Within PET-OMat-S (machine-learned potential), MgNi2Zn3Si2 (P3m1, No. 156) is found to have a c44 of 46.33 GPa, a Poisson's ratio (Voigt–Reuss–Hill average) of 0.269, a polycrystalline longitudinal sound velocity of 5.547 km s⁻¹, an isotropic aggregate V_S of 3.118 km s⁻¹ and a Debye temperature Θ_D from the average sound velocity of 427.6 K.
Ti2NbMn3 (P4/mmm) was studied in SCAN, where its E_f equals -0.12 eV atom⁻¹.